Simulation summary

Hf$_{2}$TaMo$_{3}$ (Cmm2) by hybrid DFT (HSE06) → average DOS within approximately ±0.2 eV of the Fermi level 0.835 states/eV per atom
NaCa$_{2}$PO (P4/mmm) by SOGGA → enthalpy of formation -1.6 eV/atom
ordered Mg$_{0.5}$Cd$_{0.25}$Zn$_{0.25}$O (P$\bar{4}$m2), +3% biaxial strain in the (001) plane, other dimensions held by sX-LDA → computed lowest direct bandgap 2.608 eV
BaAg2SnS2Se2 (C2), -2% biaxial strain in the (001) plane by DFT (PBEsol) (remark: without LO-TO splitting) → highest optical phonon frequency at Γ 333 1/cm
α-NSe, at 1 GPa by r2SCAN+D3(BJ) (remark: without LO-TO splitting) → highest optical phonon frequency at Γ 814 1/cm
Ca$_{2}$Cu$_{2}$In (Immm) by hybrid DFT (HSE06) → computed VBM–CBM gap 0.0 eV
ZrMoSi (P-62m) by OFR2 (remark: doubtful: it includes the strain energy of another functional's geometry) → enthalpy of formation -0.6 eV/atom
YTlSe$_{2}$ (P6$_{3}$/mmc) by DFT (r2SCAN) (remark: without LO-TO splitting) → highest optical phonon frequency at Γ 229 1/cm
Cd2Hg5Te7 (R3m) by DFT (r2SCAN) → atomic volume 35 Å³/atom
YAlCl6 (C2) by HSE06+D3 → unit-cell edge length a 6.442 angstrom, b-axis length 11.16 angstrom, c 6.401 angstrom, density 2.519 g/cm^3, average nearest-neighbor distance 2.369 angstrom, β (conventional cell) 109.7 °
ordered Mg$_{2}$Si$_{0.5}$Ge$_{0.5}$O$_{4}$ (F$\bar{4}$3m) by DFT (LDA) (remark: doubtful: it includes the strain energy of another functional's geometry) → enthalpy of mixing ΔH$_{mix}$ from the Fd$\bar{3}$m end members Mg$_{2}$SiO$_{4}$ and Mg$_{2}$GeO$_{4}$ 4.474 meV per atom
GaAl$_{3}$N$_{3}$As (P3m1) by rVV10 → minimum optical phonon frequency ω$_{min}$ at the Γ point (imaginary modes negative) 43.89 1/cm